Relaxed structures from a DFT study of SiH3Br adsorbed on Si/Ti-terminated C54-TiSi2(131) (axes a < b < c)

They can include metastable forms and reference structures, such as a clean host or a free molecule. Learned potentials proposed many of the starting structures, and made any amorphous part.

A slab (BrH3Si49Ti24), relaxed in rev-vdW-DF2 with the first 36 atoms held:
77
Lattice="11.2998 0 0 -0.3276 9.7828 0 0 0 25" pbc="T T F"
Ti 2.534 0.134 6.02
Si -0.004 1.211 6
Si 8.731 2.317 6.04
Ti 6.192 3.394 6.02
Si 3.653 4.472 6
Si 1.088 5.578 6.04
Ti 9.849 6.655 6.02
Si 7.311 7.733 6
Si 4.746 8.839 6.04
Si 6.667 0.95 6.575
Si 4.103 2.057 6.615
Ti 1.564 3.134 6.596
Si 10.325 4.211 6.575
Si 7.76 5.317 6.615
Ti 5.221 6.395 6.596
Si 2.682 7.472 6.575
Si 0.117 8.578 6.615
Ti 8.879 9.656 6.596
Si 4.083 0.167 8.302
Si 1.518 1.274 8.342
Ti 10.279 2.351 8.322
Si 7.74 3.428 8.302
Si 5.175 4.535 8.342
Ti 2.636 5.612 8.322
Si 0.098 6.689 8.302
Si 8.832 7.796 8.342
Ti 6.294 8.873 8.322
Si 8.189 1.013 8.918
Ti 5.651 2.09 8.898
Si 3.112 3.168 8.878
Si 0.547 4.274 8.918
Ti 9.308 5.351 8.898
Si 6.769 6.428 8.878
Si 4.204 7.535 8.918
Ti 1.666 8.612 8.898
Si 10.427 9.69 8.878
Ti 3.051 1.329 10.645
Si 0.519 2.382 10.621
Si 4.176 5.649 10.617
Si 7.845 8.904 10.63
Si 5.596 0.255 10.683
Si 9.263 3.517 10.678
Ti 6.704 4.585 10.682
Si 1.61 6.78 10.687
Ti 10.375 7.846 10.665
Ti 9.718 1.038 11.227
Si 7.192 2.144 11.199
Ti 2.083 4.306 11.211
Si 10.884 5.406 11.18
Ti 5.758 7.553 11.202
Si 3.237 8.667 11.192
Si 0.96 0 11.289
Si 4.6 3.256 11.258
Si 8.285 6.51 11.261
Ti 7.119 0.257 12.927
Si 4.637 1.312 12.867
Si 1.999 2.463 12.937
Ti 10.825 3.552 12.885
Ti 3.15 6.783 12.886
Si 0.697 7.811 12.896
Si 8.319 4.56 12.964
Si 5.611 5.729 12.953
Si 9.337 8.976 12.991
Si -0.022 1.041 13.432
Si 8.796 2.178 13.441
Ti 9.879 6.51 13.448
Si 7.357 7.498 13.419
Si 4.7 8.648 13.42
Ti 6.167 3.272 13.486
Si 3.616 4.297 13.488
Si 1.11 5.382 13.543
Ti 2.541 0.024 13.613
H 6.753 0.135 14.839
Si 7.438 1.525 15.187
H 6.361 2.668 15.37
Br 2.624 0.196 16.002
H 7.89 1.346 16.593

A slab (BrH3Si49Ti24), relaxed in rev-vdW-DF2 with the first 36 atoms held:
77
Lattice="11.2998 0 0 -0.3276 9.7828 0 0 0 25" pbc="T T F"
Ti 2.534 0.134 6.02
Si -0.004 1.211 6
Si 8.731 2.317 6.04
Ti 6.192 3.394 6.02
Si 3.653 4.472 6
Si 1.088 5.578 6.04
Ti 9.849 6.655 6.02
Si 7.311 7.733 6
Si 4.746 8.839 6.04
Si 6.667 0.95 6.575
Si 4.103 2.057 6.615
Ti 1.564 3.134 6.596
Si 10.325 4.211 6.575
Si 7.76 5.317 6.615
Ti 5.221 6.395 6.596
Si 2.682 7.472 6.575
Si 0.117 8.578 6.615
Ti 8.879 9.656 6.596
Si 4.083 0.167 8.302
Si 1.518 1.274 8.342
Ti 10.279 2.351 8.322
Si 7.74 3.428 8.302
Si 5.175 4.535 8.342
Ti 2.636 5.612 8.322
Si 0.098 6.689 8.302
Si 8.832 7.796 8.342
Ti 6.294 8.873 8.322
Si 8.189 1.013 8.918
Ti 5.651 2.09 8.898
Si 3.112 3.168 8.878
Si 0.547 4.274 8.918
Ti 9.308 5.351 8.898
Si 6.769 6.428 8.878
Si 4.204 7.535 8.918
Ti 1.666 8.612 8.898
Si 10.427 9.69 8.878
Si 0.519 2.389 10.642
Si 4.175 5.657 10.62
Si 7.843 8.912 10.622
Si 5.6 0.252 10.678
Ti 3.055 1.326 10.666
Si 9.251 3.523 10.701
Ti 6.693 4.595 10.662
Si 1.625 6.771 10.679
Ti 10.365 7.844 10.671
Si 7.216 2.151 11.179
Ti 2.104 4.297 11.172
Si 10.882 5.401 11.176
Ti 5.75 7.565 11.197
Si 3.244 8.666 11.183
Ti 9.729 1.039 11.276
Si 4.606 3.264 11.27
Si 8.269 6.52 11.256
Si 0.639 9.769 11.27
Ti 7.128 0.263 12.881
Si 4.677 1.279 12.877
Si 8.267 4.597 12.937
Ti 3.159 6.806 12.891
Si 0.699 7.807 12.933
Si 2.008 2.497 12.973
Ti 10.77 3.56 12.964
Si 5.631 5.744 12.966
Si 9.288 8.949 12.975
Si 0.088 0.976 13.418
Si 8.582 2.203 13.435
Ti 6.168 3.279 13.45
Si 1.166 5.365 13.433
Ti 2.559 0.002 13.457
Si 3.631 4.317 13.477
Ti 9.883 6.486 13.461
Si 7.255 7.568 13.492
Si 4.771 8.623 13.532
H 10.74 3.103 14.747
Si 10.243 4.588 15.314
H 9.93 6.187 15.325
H 9.041 4.132 16.082
Br 0.564 4.729 16.909

A slab (BrH3Si49Ti24), relaxed in rev-vdW-DF2 with the first 36 atoms held:
77
Lattice="11.2998 0 0 -0.3276 9.7828 0 0 0 25" pbc="T T F"
Ti 2.534 0.134 6.02
Si -0.004 1.211 6
Si 8.731 2.317 6.04
Ti 6.192 3.394 6.02
Si 3.653 4.472 6
Si 1.088 5.578 6.04
Ti 9.849 6.655 6.02
Si 7.311 7.733 6
Si 4.746 8.839 6.04
Si 6.667 0.95 6.575
Si 4.103 2.057 6.615
Ti 1.564 3.134 6.596
Si 10.325 4.211 6.575
Si 7.76 5.317 6.615
Ti 5.221 6.395 6.596
Si 2.682 7.472 6.575
Si 0.117 8.578 6.615
Ti 8.879 9.656 6.596
Si 4.083 0.167 8.302
Si 1.518 1.274 8.342
Ti 10.279 2.351 8.322
Si 7.74 3.428 8.302
Si 5.175 4.535 8.342
Ti 2.636 5.612 8.322
Si 0.098 6.689 8.302
Si 8.832 7.796 8.342
Ti 6.294 8.873 8.322
Si 8.189 1.013 8.918
Ti 5.651 2.09 8.898
Si 3.112 3.168 8.878
Si 0.547 4.274 8.918
Ti 9.308 5.351 8.898
Si 6.769 6.428 8.878
Si 4.204 7.535 8.918
Ti 1.666 8.612 8.898
Si 10.427 9.69 8.878
Si 0.518 2.392 10.643
Si 4.175 5.654 10.618
Si 7.839 8.911 10.623
Si 5.602 0.255 10.678
Ti 3.058 1.323 10.659
Si 9.249 3.521 10.705
Ti 6.695 4.599 10.661
Si 1.623 6.77 10.677
Ti 10.364 7.836 10.67
Si 7.217 2.155 11.179
Ti 2.109 4.294 11.166
Si 10.888 5.4 11.198
Ti 5.744 7.564 11.185
Si 3.247 8.665 11.174
Si 0.642 9.759 11.248
Ti 9.726 1.039 11.28
Si 4.61 3.26 11.26
Si 8.271 6.521 11.268
Ti 7.125 0.27 12.882
Si 4.674 1.279 12.885
Si 2.019 2.482 12.95
Si 8.254 4.602 12.92
Ti 3.156 6.8 12.879
Si 0.698 7.771 12.906
Si 9.26 8.926 12.945
Ti 10.776 3.549 12.988
Si 5.642 5.744 12.972
Si 0.088 0.921 13.396
Ti 6.166 3.278 13.443
Ti 2.221 9.778 13.435
Si 8.577 2.216 13.452
Si 3.634 4.311 13.465
Si 1.211 5.321 13.46
Si 7.191 7.593 13.489
Si 4.756 8.63 13.518
Ti 9.879 6.476 13.578
H 11.019 2.887 14.7
Si 10.476 4.288 15.417
Br 9.857 6.849 16.025
H 9.278 3.822 16.195
H 0.3 4.452 16.385
